r²SCAN gives KRhNpS3 [Cmcm] a hole mass parallel to the c-axis of 2.2 m₀, an a-axis hole effective mass of 2.9 m₀ and a hole mass along the b-axis of 16 m₀.
r²SCAN+rVV10 predicts that C13H4F5N [P-1] has a hole mass along the b-axis of 2.5 m₀ and an effective hole mass along a direction 5° from the a axis of 7.8 m₀.